Simulation summary

compound	symmetry	system	experiment	method	remark	result
Ge1 Si3 W2	Amm2	-	-	PET-OMat-S (machine-learned potential)	-	volume per atom 14.1 Å³ per atom
LiIO3	P63	neutral Li-on-I antisite, 30-atom cell, from the pure elements	-	PET-OMat-S (machine-learned potential)	-	defect formation enthalpy ΔHf 2.88 eV
Ag (metallic silver)	-	thin (0001)-oriented layer, t ≈ 7 Å, outermost Ag atoms replaced with In	-	DFT-r2SCAN	-	vacuum work function 3.74 eV
Mo1 Si4 W1	Cmme	(110) surface plane, film 3.9 angstroms in thickness	-	DFT-PBE	doubtful: it includes the strain energy of another functional's geometry	surface energy 2.49 J/m^2
AgCrTiS4	Imma	-	-	MACE-MPA-0 (machine-learned potential)	-	polycrystalline shear modulus in the Voigt-Reuss-Hill approximation 25.94 GPa; aggregate Young's modulus Y (VRH) 70.57 GPa; frequency of the highest optical mode at Γ in the computed cell 343.2 cm⁻¹; Poisson's ratio (Hill) 0.360; polycrystalline longitudinal elastic wave velocity vl 5.408 km/s; polycrystalline transverse sound velocity 2.528 km/s
Hg2 Te3 Zn1	Imm2	(010) surface plane, film 20.0 angstroms in thickness	-	DFT-HSE06	-	ionization energy 5.37 eV
CaHF (calcium fluoride hydride)	F-43m	(110) surface plane, film 11.5 angstroms in thickness	-	PBE+D3(BJ)	-	surface energy 0.77 J/m^2
C1 Ge1 Sn2	P6₃mc	(10-10) surface plane, film 6.8 angstroms in thickness	-	DFT-PBEsol	-	mean nearest-neighbour (NN) spacing 2.281 Å; distance between the top and bottom atomic planes of the slab 6.651 Å; shortest interatomic distance d_min 2.112 Å
Al4 Ga1 P3 Sb2	R3m	(11-20) surface plane, film 6.1 angstroms in thickness	-	DFT-PBEsol	-	mean nearest-neighbour (NN) spacing 2.440 Å; distance between the top and bottom atomic planes of the slab 5.023 Å; shortest interatomic distance d_min 2.325 Å
cubic perovskite ScRh₃B	-	Ti substitutional on Sc (Ti_Sc), doped with 12.5% titanium	-	DFT-PBE	-	a 4.113 Å; ⟨dNN⟩ (dopant site, 12-fold coordination) 2.846 Å; relative change in volume per atom -0.482 %
In10SbP3As6	P1	-	-	PET-MAD-S 1.6 (machine-learned potential)	-	polycrystalline longitudinal elastic wave velocity vl 4.116 km/s; polycrystalline transverse sound velocity 2.180 km/s; Debye temperature from elastic constants 238.5 K
Ga3AlN4	P3m1	Ge substituting for N (site 3 of 4), 1 in 16	-	DFT-PBEsol	-	a 3.201 Å; c 10.55 Å; ⟨dNN⟩ (dopant site, 4-fold coordination) 2.241 Å; relative change in volume per atom 5.049 %
Al2 Nb1 Ru1 Ti1	I4mm	(110) surface plane, film 6.5 angstroms in thickness	-	PET-OMat-S (machine-learned potential)	-	surface energy 1.72 J/m^2
Al1 In3 P4	P-43m	-	-	DFT-PBEsol	-	crystal density 4.279 g/cm³; mean nearest-neighbour (NN) spacing 2.445 Å; a 5.771 Å; avg. distance from Al to its 4 NNs 2.389 Å; avg. distance from In to its 4 NNs 2.538 Å
BaH₂ (barium dihydride)	Pnma	(010) surface plane, film 10.3 angstroms in thickness	-	DFT-PBEsol	-	conduction band minimum below the vacuum level 1.10 eV
Co1 Fe2 Ni1	Imm2	-	-	DFT (LDA)	doubtful: it includes the strain energy of another functional's geometry	ΔHf 0.12 eV per atom
Cl5 K4 Na1	I4/m	(001) surface plane, film 12.3 angstroms in thickness	-	PBE+D3	doubtful: it includes the strain energy of another functional's geometry	surface energy 0.23 J/m^2
HfMoN2	P3m1	W substituting for Hf, 1 in 9	-	DFT-PBEsol	-	a 2.964 Å; c 5.502 Å; ⟨dNN⟩ (dopant site, 6-fold coordination) 2.171 Å; relative change in volume per atom -0.693 %
O1 S1 Zn2	P-4m2	-	-	DFT-PBE	-	volume per atom 15.9 Å³ per atom
InP (indium monophosphide)	-	(110) surface plane, film 8.3 angstroms in thickness	ionisation energy 5.69 eV ((110) face, photothreshold)	PBE+D3(BJ)	-	ionization energy 5.07 eV
AgCuAu2Sn2	Immm	-	-	DFT-PBE	-	electronic DOS in a window of about ±0.2 eV centered on the Fermi energy 0.360 states/eV per atom
NiPt3Ge2Si2	Pm	-	-	PET-OMat-S (machine-learned potential)	-	bulk modulus B 148 GPa
antifluorite Mg2Ge	Fm-3m	(311) surface, 17.3 Å film	-	LAK	-	conduction band minimum below the vacuum level 3.64 eV
Sc2SeTe2	P-6m2	-	-	PET-OMat-S (machine-learned potential)	-	elastic stiffness coefficient c44 13.94 GPa; Poisson's ratio (Hill) 0.348; polycrystalline longitudinal elastic wave velocity vl 3.973 km/s; polycrystalline transverse sound velocity 1.918 km/s; Debye temperature from elastic constants 204.6 K